MACE-MPA-0 (machine-learned potential) predicts that a neutral N vacancy defect (Vac_N) (6-fold site) in Mg₃TiTa₃N₈ [R-3m, No. 166] (relative to the pure elements, supercell of 30 atoms) has a formation energy of 3.39 eV.
PET-MAD-S 1.6 (machine-learned potential) gives neutral interstitial Al (Alᵢ) in Ga₄AlAs₃Sb₂ [Cm, No. 8] (relative to the pure elements, supercell of 30 atoms) a formation energy of 2.44 eV.
LDA predicts that a neutral Ni-on-Y antisite defect (Ni_Y) in Y₂Ni₃ZnGa₄ [P-4m2, No. 115] (relative to the pure elements, supercell of 30 atoms) (remark: doubtful: it includes the strain energy of another functional's geometry) has a formation energy of 4.20 eV.
PET-OMat-S (machine-learned potential) predicts that a neutral La vacancy defect (Vac_La) in CaMgLaAg [P4mm, No. 99] (relative to the pure elements, supercell of 32 atoms) has a formation energy of 1.39 eV.
PBEsol predicts that a neutral Sr vacancy in SrSe2 [C2/c] (24-atom cell, Se-rich) has a formation energy of 1.77 eV.
AM05 predicts that a neutral P-on-Pd antisite defect (P_Pd) in BaPdCu₅P₂ [P4/mmm, No. 123] (relative to the pure elements, supercell of 36 atoms) (remark: doubtful: it includes the strain energy of another functional's geometry) has a formation energy of -0.37 eV.
BEEF-vdW gives a neutral Hg-on-Mg antisite defect (Hg_Mg) in MgHg₂STe₂ [Cm, No. 8] (relative to the pure elements, supercell of 36 atoms) (remark: doubtful: it includes the strain energy of another functional's geometry) a formation energy of 2.12 eV.
MACE-MPA-0+D3(BJ) (machine-learned potential) gives a neutral Hg-on-Zn antisite defect (Hg_Zn) (site 2 of 3) in Cd₂HgZn₃S₆ [P3m1, No. 156] (relative to the pure elements, supercell of 36 atoms) a formation energy of 1.21 eV.
PBEsol predicts that a neutral Fe-on-Ti antisite defect (Fe_Ti) in Ti₃FeAl₃Si₂ [P31m, No. 157] (relative to the pure elements, supercell of 27 atoms) has a formation energy of 1.71 eV.
BLYP gives a neutral Ni vacancy defect (Vac_Ni) in Na₂NiO₂ [Cmc2₁, No. 36] (relative to the pure elements, supercell of 30 atoms) (remark: doubtful: it includes the strain energy of another functional's geometry) a formation energy of 2.13 eV.
optB88-vdW predicts that a neutral Al vacancy defect (Vac_Al) (4-fold site) in SrMgAl₃ [I-4m2, No. 119] (relative to the pure elements, supercell of 45 atoms) (remark: doubtful: it includes the strain energy of another functional's geometry) has a formation energy of 1.94 eV.
PET-MAD-S 1.6 (machine-learned potential) predicts that a neutral Ba vacancy defect (Vac_Ba) in BaPt₂As₂ [I4/mmm, No. 139] (relative to the pure elements, supercell of 25 atoms) has a formation energy of 4.29 eV.
r2SCAN+D3(BJ) gives a neutral Ca vacancy defect (Vac_Ca) (site 1 of 3) in Ca₅MgS₆ [C2/m, No. 12] (relative to the pure elements, supercell of 36 atoms) (remark: doubtful: it includes the strain energy of another functional's geometry) a formation energy of 8.17 eV.
r2SCAN+rVV10 predicts that neutral interstitial Fe (Feᵢ) in iron tetrachloride [Cmmm, No. 65] (chlorine-rich, 30 atoms/cell) (remark: doubtful) has a formation energy of -1.18 eV.
rVV10 predicts that a neutral Ta-on-Mo antisite defect (Ta_Mo) in Ta₂MoSe₄Te₂ [P3m1, No. 156] (relative to the pure elements, supercell of 36 atoms) (remark: doubtful: the cells may differ in a second way, such as a distortion that only some of them made, so their differences needn't come from the stated change) has a formation energy of 0.00 eV.
HSE06 gives a neutral Al-on-Hf antisite defect (Al_Hf) (next to 4 Al and 8 Hf) in ordered Hf₃In₀.₅Al₀.₅ [P4/mmm, No. 123] (relative to the pure elements, supercell of 32 atoms) (remark: doubtful: it includes the strain energy of another functional's geometry) a formation energy of -0.48 eV.
PET-OMat-S (machine-learned potential) gives a neutral B interstitial in HfCoAl2 [P4/mmm] (32-atom cell, from the pure elements) a formation energy of 0.48 eV.
LDA predicts that a neutral Cu interstitial in LiCa2NTe [P4/mmm] (30-atom cell, from the pure elements) (remark: doubtful: it includes the strain energy of another functional's geometry) has a formation energy of 2.00 eV.
HSE06+D3(BJ) predicts that a neutral S vacancy (site 2 of 3) in InGa7Se5S3 [P3m1] (48-atom cell, from the pure elements) (remark: doubtful: it includes the strain energy of another functional's geometry) has a formation energy of 2.53 eV.
PBEsol gives a neutral N-on-Cl antisite defect (N_Cl) in CuH₃NCl [I2₁3, No. 199] (relative to the pure elements, supercell of 48 atoms) a formation energy of 5.38 eV.
MACE-MPA-0 (machine-learned potential) predicts that a neutral W vacancy (site 3 of 3) in VW5N6 [P-6m2] (48-atom cell, from the pure elements) has a formation energy of 0.07 eV.
PBEsol gives a neutral Ti vacancy in Hf2TiInN [P4/mmm] (30-atom cell, from the pure elements) a formation energy of 1.95 eV.
r2SCAN+D3(BJ) gives a neutral Cu vacancy (site 2 of 3) in RuCu3Al4 [P4/mmm] (32-atom cell, from the pure elements) a formation energy of 0.60 eV.
HSE06 predicts that a neutral La-on-Ti antisite in LaTi2Rh2 [I4/mmm] (25-atom cell, from the pure elements) (remark: doubtful: it includes the strain energy of another functional's geometry) has a formation energy of 1.34 eV.